crystal & case & theory & remark & O K-edge absorption onset at a cross section of 0.25 Mb [eV] & center of gravity of the O K-edge absorption from 528 to 548 eV [eV] & O K-edge XANES peak energy (peak 1 of 3) [eV] & absorption peak position E$_{peak}$ at the O K edge (peak 2 of 3) [eV] & O K-edge photoabsorption peak location (no. 3 of 3) [eV] \\
\hline
amorphous InGaZnO4 of low density (5.53 g/cm³) & O atom (neighbours Ga at 1.83 Å (which has 4 O), Zn at 1.91 Å (4 O), Zn at 1.97 Å (4 O); 2.53 Å from the defect) at an O vacancy (charge 0; the missing O was bonded to 2 In and 2 Zn; nearest metals In at 1.6 Å, In at 1.9 Å, Zn at 2.4 Å, Zn at 3.1 Å and Ga at 3.6 Å), 1 eV broadening, energy scale calibrated to ZnO's measured peak & r2SCAN with half a core hole & such values missed their lab check; a learned potential made the glass & 532.23 & 538.63 & 534.9 & 543.5 & 547.1 \\